Simulation summary

Crystal  Symmetry  Case  Functional  Result
monoclinic zirconia  P21/c  Cl_O defect, -1 charge state, on the oxygen site with 3 zirconium neighbors between 2.05 and 2.16 Å  r2SCAN  Bader charge of Zr (one atom 2.4 Å from the defect's centre, the lower in value of 2 sorts there) 2.31 e; Bader charge of Zr (one atom 2.4 Å from the defect's centre, the higher in value of 2 sorts there) 2.59 e; Bader charge of Zr (one atom 2.6 Å from the defect's centre) 2.60 e; Bader charge of O (one atom 2.6 Å from the defect's centre) -1.30 e; Bader charge of O (one atom 2.7 Å from the defect's centre, the lower in value of 2 sorts there) -1.36 e; Bader charge of O (one atom 2.7 Å from the defect's centre, the higher in value of 2 sorts there) -1.30 e
HfZrO4  Pc  F on O's site next to interstitial H, polar orthorhombic phase, Hf and Zr in alternate (001) planes, charge -2, on the O site with 2 Zr at 2.04 to 2.16 Å and 1 Hf at 2.13 Å, atom: Zr with 1 H at 1.92 Å, 6 O at 2.16 to 2.88 Å and 1 F at 2.24 Å, 1.9 Å from the defect  r2SCAN  Bader charge of Zr (ground state) 2.06 e; change in the Bader charge of Zr (from the perfect crystal) -0.61 e